{"formula": "Tl displaced from its lattice site in GaSb at +2.5% strain", "xc": "DFT (PBEsol)", "energy of the Frenkel pair [eV]": 2.84, "pair's relaxation volume [Å³]": -7.22}